{"compound": "amorphous HfO2 with 6.7 OH/nm²", "system": "reaction O-H* + RuO4 → O-RuO3(OH)*, 1.19 nm² periodic slab, gas held at 10 Pa", "method": "transition-state theory on HSE06-D3(BJ)//r2SCAN+rVV10", "remark": "r2SCAN+rVV10 missed its lab check on sticking probabilities; a structure isn't fully relaxed; one patch of a glass that a learned potential made; the product can fall back, so it assumes a further step that takes 1 s", "log10(r_net / s⁻¹) per site at 150 °C, competing reactions neglected": -18.4, "log10(r_net / s⁻¹) per site at 250 °C, competing reactions neglected": -17.5, "log10(r_net / s⁻¹) per site at 350 °C, competing reactions neglected": -16.9, "log10(r_net / s⁻¹) per site at 450 °C, competing reactions neglected": -16.4}
{"compound": "clean (110) facet of Mo", "system": "reaction [C5HF6O2]* + Mo(CO)6 → [C5HF6O2]Mo(CO)5* + CO at a full inhibitor layer of hexafluoroacetylacetone (enol) (bound by Hhfac → C5HO2F6* + ½ H2; 2.6 per nm²), 1.54 nm² periodic slab, gas held at 10 Pa", "method": "transition-state theory on rev-vdW-DF2//r2SCAN+rVV10", "remark": "not checked against measurements; a higher saddle may lie on the way; an unconfirmed saddle; with estimated vibrations", "log10(r_net / s⁻¹) per site at 150 °C, competing reactions neglected": -39.8, "log10(r_net / s⁻¹) per site at 250 °C, competing reactions neglected": -32.6, "log10(r_net / s⁻¹) per site at 350 °C, competing reactions neglected": -27.7}
{"compound": "clean (110) facet of W", "system": "reaction HfCpCl3 → Hf(C5H5)Cl2* + Cl* (HfCpCl3 = trichloro(cyclopentadienyl)hafnium) at a full inhibitor layer of bis(dimethylamino)dimethylsilane (bound by SiMe2(NMe2)2 → SiC4H12N* + C2H6N*; 1.3 per nm²), 1.48 nm² periodic slab, gas held at 10 Pa", "method": "transition-state theory on r2SCAN+rVV10", "remark": "not checked against measurements; the product can fall back, so it assumes a further step that takes 1 s; with estimated vibrations", "log10(r_net / s⁻¹) per site at 150 °C, competing reactions neglected": -21.3, "log10(r_net / s⁻¹) per site at 250 °C, competing reactions neglected": -20.1, "log10(r_net / s⁻¹) per site at 350 °C, competing reactions neglected": -19.2}
{"compound": "amorphous SiO2 with 4.1 OH/nm²", "system": "reaction O-H* + Hf(MeCp)2Me(OMe) → O-Hf(MeCp)2(OMe)* + CH4 (Hf(MeCp)2Me(OMe) = methoxo(methyl)bis(methylcyclopentadienyl)hafnium) at a full inhibitor layer of bis(dimethylamino)dimethylsilane (bound by SiMe2(NMe2)2 + H* → SiC4H12N* + C2H7N; 2.1 per nm²), less one molecule per cell,, 1.45 nm² periodic slab, gas held at 10 Pa", "method": "transition-state theory on ωB97M-V//r2SCAN+rVV10", "remark": "not checked against measurements; one patch of a glass that a learned potential made; the reference layer relaxed to a lower form; the slab has a lower form; with estimated vibrations", "log10(r_net / s⁻¹) per site at 150 °C, competing reactions neglected": -4.4, "log10(r_net / s⁻¹) per site at 250 °C, competing reactions neglected": -4.3, "log10(r_net / s⁻¹) per site at 350 °C, competing reactions neglected": -4.2}
{"compound": "clean (111) facet of Cu", "system": "reaction AlMe2(OiPr) → AlMe(OiPr)* + Me* (AlMe2(OiPr) = isopropoxodimethylaluminium) at a full inhibitor layer of butanethiol (bound by BuSH → C4H9S* + ½ H2; 6.1 per nm²), 1.48 nm² periodic slab, gas held at 10 Pa", "method": "transition-state theory on optB88-vdW//r2SCAN+rVV10", "remark": "not checked against measurements; from a constrained structure, not a true saddle; the final products' energy is unknown; the inhibitors move aside, over an unknown barrier; with estimated vibrations", "log10(r_net / s⁻¹) per site at 150 °C, competing reactions neglected": -53.3, "log10(r_net / s⁻¹) per site at 250 °C, competing reactions neglected": -43.4, "log10(r_net / s⁻¹) per site at 350 °C, competing reactions neglected": -36.7}
{"compound": "monoclinic ZrO2(-111), hydroxylated (4.5 bridging OH per nm²)", "system": "reaction Hf(NMe2)4 → Hf(NMe2)3* + NMe2* (Hf(NMe2)4 = tetrakis(dimethylamido)hafnium), 1.33 nm² periodic slab, gas held at 10 Pa", "method": "transition-state theory on ωB97M-V//r2SCAN+rVV10", "remark": "r2SCAN+rVV10 missed its lab check on sticking probabilities; includes a rearrangement of the surface; the product can fall back, so it assumes a further step that takes 1 s; with estimated vibrations", "log10(r_net / s⁻¹) per site at 150 °C, competing reactions neglected": -5.8, "log10(r_net / s⁻¹) per site at 250 °C, competing reactions neglected": -4.7, "log10(r_net / s⁻¹) per site at 350 °C, competing reactions neglected": -3.9, "log10(r_net / s⁻¹) per site at 450 °C, competing reactions neglected": -3.5}
{"compound": "amorphous Al2O3 with 7.2 OH/nm²", "system": "reaction Ru(tmm)(CO)3 → Ru(tmm)(CO)2* + CO (Ru(tmm)(CO)3 = tricarbonyl(trimethylenemethane)ruthenium) at a full inhibitor layer of acetic acid (bound by AcOH + OH* → C2H3O2* + H2O; 5.4 per nm²), less one molecule per cell,, 1.11 nm² periodic slab, gas held at 10 Pa", "method": "transition-state theory on optB88-vdW//r2SCAN+rVV10", "remark": "not checked against measurements; from a constrained structure, not a true saddle; one patch of a glass that a learned potential made; the final products' energy is unknown; the reference layer relaxed to a lower form; the slab has a lower form; with estimated vibrations", "log10(r_net / s⁻¹) per site at 150 °C, competing reactions neglected": -30.6, "log10(r_net / s⁻¹) per site at 250 °C, competing reactions neglected": -24.8, "log10(r_net / s⁻¹) per site at 350 °C, competing reactions neglected": -20.9}
{"compound": "clean (0001) facet of Ru", "system": "reaction [C2H5O]* + MoO2Cl2 → Cl* + [C2H5O]MoO2Cl* at a full inhibitor layer of ethanol (bound by EtOH → C2H5O* + ½ H2; 5.7 per nm²), less one molecule per cell,, 1.57 nm² periodic slab, gas held at 10 Pa", "method": "transition-state theory on rev-vdW-DF2//r2SCAN+rVV10", "remark": "not checked against measurements; the adsorbed precursor is ionized, so this holds only at about one per cell; the product can fall back, so it assumes a further step that takes 1 s; with estimated vibrations", "log10(r_net / s⁻¹) per site at 250 °C, competing reactions neglected": 4.2, "log10(r_net / s⁻¹) per site at 400 °C, competing reactions neglected": 0.9, "log10(r_net / s⁻¹) per site at 550 °C, competing reactions neglected": -1.7}
{"compound": "bare tetragonal W2N(001), of the β-Mo2N type", "system": "reaction MoO2Cl2 → MoO2Cl* + Cl*, 1.46 nm² periodic slab, gas held at 10 Pa", "method": "transition-state theory on rev-vdW-DF2//r2SCAN+rVV10", "remark": "this method missed its lab check on sticking probabilities; a lower path may exist; its electronic state is in doubt; the product can fall back, so it assumes a further step that takes 1 s; the product is barely a minimum; the slab has a lower form", "log10(r_net / s⁻¹) per site at 150 °C, competing reactions neglected": -4.5, "log10(r_net / s⁻¹) per site at 250 °C, competing reactions neglected": -3.5, "log10(r_net / s⁻¹) per site at 350 °C, competing reactions neglected": -2.8, "log10(r_net / s⁻¹) per site at 450 °C, competing reactions neglected": -2.4}
{"compound": "clean TiN(100)", "system": "reaction Hf(MeCp)2Me(OMe) → Hf(MeCp)2Me* + OMe* (Hf(MeCp)2Me(OMe) = methoxo(methyl)bis(methylcyclopentadienyl)hafnium), 1.16 nm² periodic slab, gas held at 10 Pa", "method": "transition-state theory on r2SCAN+rVV10", "remark": "this method missed its lab check on sticking probabilities; the product can fall back, so it assumes a further step that takes 1 s; with estimated vibrations", "log10(r_net / s⁻¹) per site at 150 °C, competing reactions neglected": -2.2, "log10(r_net / s⁻¹) per site at 250 °C, competing reactions neglected": -5.0, "log10(r_net / s⁻¹) per site at 350 °C, competing reactions neglected": -6.9, "log10(r_net / s⁻¹) per site at 450 °C, competing reactions neglected": -8.3}
{"compound": "amorphous Si3N4 with 4.3 NH2 and 4.3 NH per nm², carrying the product of Ru(tmm)(CO)3 → Ru(tmm)(CO)2* + CO", "system": "reaction Ru(tmm)(CO)2* + H2 → Ru(tmm)(CO)(H2)* + CO, 1.16 nm² periodic slab, gas held at 10 Pa", "method": "transition-state theory on r2SCAN+rVV10", "remark": "not checked against measurements; a lower path may exist; its edge-sharing tetrahedra may be unusually reactive; one patch of a glass that a learned potential made; the slab has a lower form; with estimated vibrations", "log10(r_net / s⁻¹) per site at 150 °C, competing reactions neglected": -17.9, "log10(r_net / s⁻¹) per site at 250 °C, competing reactions neglected": -13.7, "log10(r_net / s⁻¹) per site at 350 °C, competing reactions neglected": -10.9, "log10(r_net / s⁻¹) per site at 450 °C, competing reactions neglected": -8.8}
{"compound": "clean (001) surface of C54-TiSi2", "system": "reaction MoO2Cl2 → MoOCl2* + O* at a full inhibitor layer of butanal (bound by butanal → C4H7O* + H*; 3.8 per nm²), 1.57 nm² periodic slab, gas held at 10 Pa", "method": "transition-state theory on rev-vdW-DF2//r2SCAN+rVV10", "remark": "not checked against measurements; other bonds change too; the inhibitors move aside, over an unknown barrier; the product can fall back, so it assumes a further step that takes 1 s; the slab has a lower form; with estimated vibrations", "log10(r_net / s⁻¹) per site at 250 °C, competing reactions neglected": 4.2, "log10(r_net / s⁻¹) per site at 400 °C, competing reactions neglected": 1.4, "log10(r_net / s⁻¹) per site at 550 °C, competing reactions neglected": -1.4}
{"compound": "OH-covered Cu2O(100) (5.6 bridging OH per nm²), a model for native Cu oxide", "system": "reaction O-H* + Ru(tmm)(CO)3 → O-Ru(CO)3(tmm·H)* (Ru(tmm)(CO)3 = tricarbonyl(trimethylenemethane)ruthenium) at a full inhibitor layer of aniline (bound by aniline + OH* → C6H6N* + H2O; 4.2 per nm²), 1.43 nm² periodic slab, gas held at 10 Pa", "method": "transition-state theory on r2SCAN+rVV10", "remark": "not checked against measurements; from a constrained structure, not a true saddle; the final products' energy is unknown; with estimated vibrations", "log10(r_net / s⁻¹) per site at 150 °C, competing reactions neglected": -42.3, "log10(r_net / s⁻¹) per site at 250 °C, competing reactions neglected": -34.4, "log10(r_net / s⁻¹) per site at 350 °C, competing reactions neglected": -29.0}